DFT results

HSE06 on r²SCAN geometries gives a Zn atom (bonded to 4 O; 3.51 Å from the defect) at interstitial H (charge -1; as H on metal; nearest metals Ga at 1.6 Å, Zn at 2.3 Å, Zn at 2.5 Å, In at 3.1 Å and Ga at 3.1 Å) in amorphous InGaZnO4 (cooled at 270 K/ps) (remark: such values missed their lab check; a learned potential made the glass; usually not the lowest form at this charge) a ⁶⁷Zn quadrupole coupling constant (C_Q) of 19.4 MHz.